Calculated properties

We ran r2SCAN+rVV10 on V2Au3P3 (#189) and found that its formation energy from the elements is -0.14 eV per atom.